First-principles data

- yttrium hexaboride (Pm-3m): PW91 calculated band gap 0.00 eV
- As1 Co1 Zr1 (P42/mmc): HSEsol calculated band gap 0.00 eV